Calculated properties

formula	theory	remark	vacancy-mediated migration barrier of substitutional Mo on Ru sites along [1-210], as an Mo–vacancy pair [eV]	vacancy-mediated migration barrier of substitutional Mo on Ru sites along [10-1-2], as an Mo–vacancy pair [eV]
Mo diffusion along the [1-210] symmetric tilt boundary with a (10-11) boundary plane in hcp Ru	RPBE	the same calculation in r2SCAN missed its lab check	1.75	2.40